Simulation summary

Q: What does PET-OMat-S (machine-learned potential) give for Ta₅WRu₆ in Immm?
A: The volume per atom is 16 Å^3/atom.